Simulation summary

| crystal | space group | case | theory | result |
|---|---|---|---|---|
| Ca3CrN4 (calcium chromium nitride) | P-42_1c | - | the Bethe-Salpeter equation (on r²SCAN's bands) | BSE binding energy of the lowest singlet exciton 0.196 eV; energy of the first bright exciton relative to the lowest singlet exciton 0.000 meV; first bright exciton's total oscillator strength 0.41 per nm³; lowest bright exciton oscillator strength for optimally polarised light 0.6 per nm³ |
| CaPb2P2 (calcium lead phosphide) | P6_3/mmc | - | r²SCAN, of the electrons alone, at long wavelengths | n_max − n_min 0.435; RI 3.180 |
| RuIr4PtBe4 intermetallic | P4/mmm | - | PBEsol | ΔHf -0.51 eV atom⁻¹ |
| CaBeAl2Si (calcium beryllium aluminum silicide) | I4mm | - | r2SCAN | bulk resistivity at room temperature 21.7 μΩ-cm |
| zinc-blende CuCl | F-43m | temperature: 600, doping: 21 | r2SCAN | peak thermoelectric power factor (PF) for electrons along the most favorable axis at 600 K with a constant relaxation time of 10 fs 5.9 μW/(cm K²); inertial (conductivity) effective mass at 10²¹ holes/cm³ and 600 K 2.28 mₑ; Nv*K* (p = 10²¹ cm⁻³, T = 600 K) 2.8; peak thermoelectric power factor (PF) for holes along the most favourable axis at 600 K with a constant relaxation time of 10 fs 46.4 μW/(cm K²) |
| BaSbI | P2_1/m | - | HSE06+D3 | calculated VBM–CBM gap 0.36 eV |
| Ho2CBi | P6_3/mmc | - | isotropic Eliashberg theory in PBEsol | superconducting critical temperature Tc from the isotropic Eliashberg equations 0.6 K |
| Na5SbS4I2 | Amm2 | - | DD-RSH-CAM with spin-orbit coupling | calculated VBM–CBM gap 3.92 eV |